r²SCAN predicts that Mo3Rh2Ni in #187 has an electronic density of states near the Fermi level (within about 0.2 eV) of 0.906 states/eV per atom.
mBEEF gives Pt2HfGe2 in #139 an electronic density of states near the Fermi level (within about 0.2 eV) of 0.432 states/eV per atom.